DFT results

Crystal  System  Method  Remark  Result
bare amorphous InGaZnO4 substrate  C atom (bonded to H and 2 O) of intact adsorbed HCOOH, surface coverage 0.86 nm⁻²  HSE06 ΔSCF on r2SCAN+rVV10 geometries  its lab check passed, but had no case like this; one small patch, and a learned potential made the glass; at best metastable, as a reacted form is lower; less sure, as electrons probably drifted into a level that the hole pulls down  BE(C 1s) relative to E_vac of the surface prior to adsorption (single-line experimental calibration) 295.54 eV
amorphous SiO2 with 4.1 OH per nm²  reaction [C5H13O2Si]* + Mo(cht)(CO)3 → [C5H13O2Si]Mo(cht)(CO)2* + CO (Mo(cht)(CO)3 = tricarbonyl(cycloheptatriene)molybdenum) at a full inhibitor layer of trimethoxy(propyl)silane (bound by Si(nPr)(OMe)3 + H* → SiC5H13O2* + CH4O; 2.8 per nm²), less one molecule per cell,, 1.45 nm² cell  optB88-vdW//r2SCAN+rVV10  not checked against measurements; one patch of a glass that a learned potential made; the slab has a lower form  E(adsorbed products) − E(separated reactants) 0.47 eV; E(separated products) − E(separated reactants) 0.64 eV